Task: estimate the DFT-r2SCAN result for La6HgGe2S14 (space group P3).
Answer: germanium 4s band centre (filled states only, valence band top at zero) -10.01 eV, germanium 4p occupation number per atom 2.2, sulfur 3p occupation number per atom 4.7 and sulfur 3p band centre (filled states only, valence band top at zero) -2.09 eV

Task: estimate the r2SCAN+rVV10 result for orthorhombic InFr3As2 (space group No. 72).
Answer: arsenic 4p band centre (filled states only, valence band top at zero) -1.11 eV

Task: estimate the r2SCAN+U+rVV10 result for monoclinic VMgTlBr6 (space group No. 5).
Answer: bromine 4p band centre (filled states only, valence band top at zero) -2.01 eV

Task: estimate the r2SCAN+rVV10 result for SrLaAgS3 (space group Pnma).
Answer: sulfur 3p band centre (filled states only, valence band top at zero) -2.05 eV

Q: What does r2SCAN+rVV10 give for AgUBr5 (space group C2/c)?
A: The bromine 4p band centre (filled states only, valence band top at zero) is -2.70 eV.

Q: What does r2SCAN+rVV10 give for tetragonal SnMgRb2S4 (space group No. 82)?
A: The sulfur 3p band centre (filled states only, valence band top at zero) is -1.21 eV.

Q: What does r2SCAN+rVV10 give for trigonal CdTlTeCl (space group No. 156)?
A: The tellurium 5s band centre (filled states only, valence band top at zero) is -10.32 eV, the tellurium 5p occupation number per atom is 4.9, the tellurium 5p band centre (filled states only, valence band top at zero) is -1.48 eV, the chlorine 3p occupation number per atom is 5.5 and the chlorine 3p band centre (filled states only, valence band top at zero) is -2.94 eV.

Task: estimate the r2SCAN+rVV10 result for tetragonal Sn3SrTe4 (space group No. 123).
Answer: tellurium 5p band centre (filled states only, valence band top at zero) -2.76 eV

Q: What does r2SCAN+rVV10 give for orthorhombic Cu2BaSiSe4 (space group No. 23)?
A: The selenium 4p band centre (filled states only, valence band top at zero) is -3.72 eV.

Task: estimate the r2SCAN+rVV10 result for tetragonal ZnAg2SiTe4 (space group No. 82).
Answer: tellurium 5s band centre (filled states only, valence band top at zero) -11.41 eV, tellurium 5p occupation number per atom 4.6 and tellurium 5p band centre (filled states only, valence band top at zero) -2.82 eV

Q: What does r2SCAN+rVV10 give for orthorhombic RaCuCmSe3 (space group No. 63)?
A: The selenium 4p band centre (filled states only, valence band top at zero) is -2.56 eV.

Q: What does r2SCAN+U give for rhombohedral UK2RbCl6 (space group No. 146)?
A: The uranium 5f band centre (filled states only, valence band top at zero) is -0.07 eV, the chlorine 3p occupation number per atom is 5.6 and the chlorine 3p band centre (filled states only, valence band top at zero) is -3.94 eV.

Task: estimate the r2SCAN+U+rVV10 result for rhombohedral MnCaTl2Br6 (space group No. 148).
Answer: bromine 4p band centre (filled states only, valence band top at zero) -1.57 eV

Task: estimate the r2SCAN+rVV10 result for monoclinic GaKI4 (space group No. 14).
Answer: iodine 5p band centre (filled states only, valence band top at zero) -1.36 eV

Q: What does r2SCAN+rVV10 give for orthorhombic ZrCs2As2 (space group No. 72)?
A: The arsenic 4p band centre (filled states only, valence band top at zero) is -1.61 eV.

Q: What does r2SCAN+rVV10 give for orthorhombic In4Ba5Te4Se7 (space group No. 44)?
A: The tellurium 5s band centre (filled states only, valence band top at zero) is -10.31 eV, the tellurium 5p occupation number per atom is 4.6, the tellurium 5p band centre (filled states only, valence band top at zero) is -1.65 eV, the selenium 4p occupation number per atom is 5.0 and the selenium 4p band centre (filled states only, valence band top at zero) is -1.70 eV.

Q: What does r2SCAN+rVV10 give for monoclinic HgTl2K2Br6 (space group No. 12)?
A: The mercury 5d band centre (filled states only, valence band top at zero) is -5.74 eV, the bromine 4p occupation number per atom is 5.6 and the bromine 4p band centre (filled states only, valence band top at zero) is -1.61 eV.

Task: estimate the r2SCAN+rVV10 result for Cs2ZrI2Br4 (space group I4/mmm).
Answer: bromine 4p band centre (filled states only, valence band top at zero) -1.87 eV

Task: estimate the r2SCAN+rVV10 result for monoclinic Cd2PbCs2Te4 (space group No. 12).
Answer: cadmium 4d band centre (filled states only, valence band top at zero) -8.58 eV, tellurium 5s occupation number per atom 1.9, tellurium 5s band centre (filled states only, valence band top at zero) -10.45 eV, tellurium 5p occupation number per atom 5.0 and tellurium 5p band centre (filled states only, valence band top at zero) -1.71 eV

Task: estimate the DFT-r2SCAN result for cubic Cr4AlCuS8 (space group No. 216).
Answer: sulfur 3p band centre (filled states only, valence band top at zero) -3.36 eV

Task: estimate the r2SCAN+rVV10 result for monoclinic HgCaTlBr5 (space group No. 15).
Answer: bromine 4p band centre (filled states only, valence band top at zero) -1.31 eV

Q: What does r2SCAN+rVV10 give for BaSn3Te4 (space group Cmmm)?
A: The tellurium 5s band centre (filled states only, valence band top at zero) is -11.09 eV, the tellurium 5p occupation number per atom is 4.6 and the tellurium 5p band centre (filled states only, valence band top at zero) is -2.45 eV.

Task: estimate the r2SCAN+rVV10 result for monoclinic KPHSe3 (space group No. 12).
Answer: selenium 4p band centre (filled states only, valence band top at zero) -2.43 eV

Q: What does DFT-r2SCAN give for rhombohedral Zn3LaAs3 (space group No. 148)?
A: The arsenic 4s band centre (filled states only, valence band top at zero) is -10.78 eV, the arsenic 4p occupation number per atom is 4.3 and the arsenic 4p band centre (filled states only, valence band top at zero) is -2.58 eV.

Task: estimate the r2SCAN+rVV10 result for monoclinic CuTlNaI3 (space group No. 11).
Answer: iodine 5p band centre (filled states only, valence band top at zero) -2.32 eV

Task: estimate the r2SCAN+rVV10 result for rhombohedral Zr3MnRb2S8 (space group No. 160).
Answer: sulfur 3p band centre (filled states only, valence band top at zero) -2.86 eV

Task: estimate the r2SCAN+rVV10 result for K2SnTa6Br18 (space group R-3).
Answer: tantalum 5d band centre (filled states only, valence band top at zero) -2.96 eV, bromine 4p occupation number per atom 5.3 and bromine 4p band centre (filled states only, valence band top at zero) -3.77 eV

Q: What does r2SCAN+rVV10 give for orthorhombic SnRb2Br4 (space group No. 65)?
A: The bromine 4p band centre (filled states only, valence band top at zero) is -1.90 eV.

Q: What does r2SCAN+rVV10 give for monoclinic SnMnCu2Te2Se2 (space group No. 5)?
A: The selenium 4p band centre (filled states only, valence band top at zero) is -3.79 eV.

Task: estimate the r2SCAN+rVV10 result for monoclinic CeBa2Li2Se5 (space group No. 12).
Answer: selenium 4p band centre (filled states only, valence band top at zero) -1.34 eV

Q: What does r2SCAN+rVV10 give for tetragonal In2CdSe4 (space group No. 121)?
A: The selenium 4p band centre (filled states only, valence band top at zero) is -2.09 eV.

Q: What does r2SCAN+rVV10 give for monoclinic Sn2SCl2 (space group No. 11)?
A: The chlorine 3p band centre (filled states only, valence band top at zero) is -3.68 eV.